Computed values

gas-phase reaction ReF6 → ReF5 + F
functional: PBE0-D3(BJ)
remark: spin-orbit coupling is treated only roughly
Re-F distance to the leaving ligand in the reactant: 1.828 Å
total Wiberg-Mayer bond order to the leaving ligand: 0.79
relaxed force constant of the bond that breaks: 263 N/m
Bader charge on the leaving ligand in the reactant: -0.56 e
electronic dissociation energy to unrelaxed fragments: 427 kJ/mol